Simulation summary

- ZrO2 (space group P42/nmc), interstitial B: DD-RSH-CAM (remark: a lower state may be missing; this method missed its lab check) max. stable charge state q 3 e, minimum stable charge state -1 e